Tl2SnAs2O6 (P-3m1)
functional: r2SCAN+rVV10
electron occupation of the 2p subshell per oxygen atom: 4.9
oxygen 2p band centre (filled states only, valence band top at zero): -3.21 eV

Zn₂Pt₂ZrSc (P-3m1, #164)
functional: r2SCAN
bare intraband plasma frequency ħω_p: 4.78 eV
lowest principal unscreened plasma frequency: 4.68 eV
ħω of the lowest plasmon: 12.88 eV
plasmonic FOM (−Re ε/Im ε) at 633 nm: 0.06
solar absorptance αs (opaque): 39 %
light transmittance τv of a 10 nm layer: 29 %

Al₂ZnY (Cmcm, #63)
functional: r2SCAN
enthalpy of formation: -0.47 eV per atom

SnMnCu₂Se₃S (Cm, #8)
functional: r2SCAN
size of the S NMR quadrupolar coupling CQ: 17.6 MHz
highest zero-field quadrupole resonance frequency of the S nuclei: 8.81 MHz